{"compound": "diffusion of the As interstitial or interstitialcy in bulk diamond-cubic Si", "system": "q = 0", "method": "HSE06", "remark": "not checked against measurements", "activation barrier for migration [eV]": 0.18}